Computed values

Calculations on TiO₂ (space group P4₂nm) with revPBE (remark: doubtful) yield an average electron effective mass of 1.12 m_e. In the lab, TiO2 (anatase, I41/amd) shows an electron mass of 1 m_e (smallest effective mass, slightly oxygen-deficient).
With mBJ, we obtain for Pb₂ZrSnO₆ (space group P4mm) an average electron effective mass of 0.41 m_e.
With DFT-PBE, we obtain for ScAl₅N₆ (space group R3) an average electron effective mass of 0.31 m_e.
With DFT-PBEsol, we obtain for SrZrO₃ (space group Pm-3m) (on the lattice of SrTiO3) an average electron effective mass of 0.42 m_e.
Calculations on LiBS₂ (space group P3m1) (+1% uniaxial strain along [0001]) with DFT (r2SCAN) yield an average electron effective mass of 0.39 m_e.
With GFN1-xTB (tight binding), we obtain for GeSi6 (space group R3m) (-1% biaxial strain in the (0001) plane) an average electron effective mass of 0.36 m_e.
Calculations on Ga₃Al₂As₄P (space group R3m) with r2SCAN+D4 yield an average electron effective mass of 0.13 m_e.
With rVV10, we obtain for GaAlB₂As₄ (space group Pmm2) an average electron effective mass of 0.15 m_e.
With DFT-PBE, we obtain for Pb2HfTiO6 (space group Fm-3m) (remark: doubtful) an average electron effective mass of 0.81 m_e.
With DFT (r2SCAN), we obtain for α-HgS (remark: doubtful) an average electron effective mass of 0.62 m_e. When HgS (β, F-43m) is measured, the electron mass is 0.028 m_e.
Calculations on Zn₅S₃SeTe (space group Imm2) (-1.5% biaxial strain in the (001) plane) with DFT (r2SCAN) yield an average electron effective mass of 0.16 m_e.
Calculations on LuPbAsI₂ (space group P-6m2) with rVV10 (remark: doubtful) yield an average electron effective mass of 1.14 m_e.
With DFT-PBEsol, we obtain for Rh2O3(II)-type Ga₂O₃ (+2.4% biaxial strain in the (001) plane) an average electron effective mass of 0.19 m_e. As measured, unstrained Ga2O3 (β, C2/m) has an electron mass of 0.28 m_e (single crystal, approximate).
With DFT (LDA), we obtain for BaSnTe2 (space group R-3m) an average electron effective mass of 0.19 m_e.
With DFT-PBEsol, we obtain for ZnV2O6 (space group C2) (remark: doubtful) an average electron effective mass of 3.32 m_e.
With DFT-PBEsol, we obtain for ScAlN₂ (space group P3m1) an average electron effective mass of 1.04 m_e.
With r2SCAN+D3(BJ), we obtain for wurtzite AlN (-2.4% biaxial strain in the (10-10) plane, other dimensions held) an average electron effective mass of 0.33 m_e.
With rev-vdW-DF2, we obtain for δ-GaSe (space group P6₃mc) (+0.5% uniaxial strain along [11-20]) an average electron effective mass of 0.09 m_e. When unstrained GaSe (hexagonal, P63/mmc) is measured, the electron mass is 1.6 m_e (along c).
With DFT (LDA), we obtain for Cu4In3GaO8 (space group P2/m) (+3% uniaxial strain along [100]) (remark: doubtful: the gap is so narrow that the bands may be inverted) an average electron effective mass of 0.47 m_e.
With rev-vdW-DF2, we obtain for PbCl2-type SnCl₂ (remark: doubtful) an average electron effective mass of 0.90 m_e.
With DFT-PBEsol, we obtain for defect chalcopyrite ZnGa₂S₄ (+2% biaxial strain in the (001) plane, other dimensions held) an average electron effective mass of 0.21 m_e.
Calculations on Ga₅AlP₄As₂ (space group P3m1) (-1.6% uniaxial strain along [11-20]) with WC (remark: doubtful: the result may have an error that comes from the set-up or the analysis) yield an average electron effective mass of 0.22 m_e.
With DFT-PBE, we obtain for W₃MoSe₆Te₂ (space group Pm) (-2.4% biaxial strain in the (001) plane, other dimensions held) (remark: doubtful) an average electron effective mass of 0.40 m_e.
With DFT (r2SCAN), we obtain for Li₂CuW₂O₈ (space group P-1) an average electron effective mass of 1.22 m_e.
With DFT-PBE, we obtain for Mg4SnSiO8 (space group F-43m) an average electron effective mass of 0.33 m_e.
Calculations on InScO₃ (space group R3m) with DFT-PBEsol yield an average electron effective mass of 0.29 m_e.
With MS2, we obtain for Sn₃Ge₃N₈ (space group R-3m) an average electron effective mass of 0.13 m_e.
Calculations on orthorhombic ZnGeN₂ (space group Pna2₁) (+4.5% biaxial strain in the (001) plane) with DFT (LDA) yield an average electron effective mass of 0.16 m_e.
With DFT (LDA), we obtain for YPbPI2 (space group P-6m2) an average electron effective mass of 1.07 m_e.
With PBEsol+U, we obtain for Li₆CdO₄ (space group P4₂/nmc) an average electron effective mass of 0.51 m_e.
With PBE+D3(BJ), we obtain for CuBiSbCl (space group P3m1) an average electron effective mass of 0.30 m_e.
With mBJ, we obtain for Sc2GaAlN4 (space group Pmm2) an average electron effective mass of 0.94 m_e.